First-principles data

crystal, symmetry, case, experiment, method, calculated band-gap energy [eV]
Hf4 N1, Pm3̄m, -1.5% uniaxial strain parallel to [001], -, HSE06, 0.00
rock salt ZnSe, -, +1% equibiaxial strain in (001), "unstrained ZnSe (cubic, F-43m): band gap 2.6 eV", LDA, 0.00
ordered Cd₀.₂₅Hg₀.₂₅Zn₀.₅Se, P4̄2m, -, -, r²SCANh, 1.31
Ca4 Se5 Sr2 Te1, C2/m, -, -, HSE06, 2.68
ordered In₀.₅Al₀.₅N, P3m1, -, "In0.5Al0.5N (alloy, wurtzite, P63mc): optical gap 2.56 eV (film, sputtered on sapphire, degenerate n-type 10^20-10^21 cm-3, Burstein-Moss shifted)", OFR2, 0.95
Al3N2P, Imm2, +1.6% biaxial strain in the (001) plane, -, r²SCAN, 0.22
Bi1 Cd1 Na1, F4̄3m, -, -, PBEsol, 0.00
Mn3 N1, P6̄m2, -, -, PBEsol, 0.00